Calculations on a (100) film of MnAlGe (manganese aluminum germanide) (about 10 Å thick, with sodium in place of the outermost manganese) with PBE yield a magnetic moment of 0.46 μB/atom.
With rev-vdW-DF2, we obtain for the (110) surface plane of L10 PtPd [P4/mmm] (t_film = 9.7 Å) a work function of 5.63 eV.
With PBE, we obtain for the (010) surface plane of cryolite-type ScNa3Cl6 (t_film = 10.8 Å) a surface energy of 0.25 J/m2.
Experiment gives bulk SnO (P4/nmm) a smallest direct gap of 2.27 eV. With PBE+D3(BJ), we obtain for a sheet of orthorhombic SnO (stannous oxide) [Pmn2_1] (1L nanosheet) a calculated smallest direct gap of 2.817 eV.
Calculations on orthorhombic tin silicide SnSi3 [Pmma] with RPBE (remark: doubtful: it includes the strain energy of another functional's geometry) yield a formation energy of 0.13 eV/atom.
With LDA, we obtain for the (100) surface plane of monoclinic NbAsP [C2/m] (t_film = 16.1 Å) (remark: doubtful: it includes the strain energy of another functional's geometry) a surface energy of 1.83 J/m2.
With PBEsol, we obtain for monoclinic NbTaYLaO8 [C2] (remark: doubtful) an electron effective mass of 1.51 m_e.
Calculations on the point defect Te_{S} in trigonal FeLi2P2S6 [P312] (dopant: Te, 5.56%) with PBEsol yield a net spin moment of the cell of 12 μB and a largest spin moment on one atom of 3.274 μB.
With SevenNet-0 (machine-learned potential), we obtain for the neutral point defect V_{C} (next to 3 Si and 1 Ti) in trigonal TiSiC2 [P3m1] (-1.5% biaxial strain in the (0001) plane of the ordered structure, 32-atom supercell, referenced to the pure elements) a formation energy of 2.23 eV.
Calculations on the point defect Fe_{Cu} (16-fold site) in cubic Cu5Lu (site fraction 1/20) with r2SCAN yield a substitution energy of 1.14 eV.
Calculations on monoclinic CSi7 [Cm] with r2SCAN yield a formation energy of 0.15 eV/atom.
Calculations on a sheet of InSe (indium monoselenide) with PBEsol yield an ionization potential of 5.44 eV.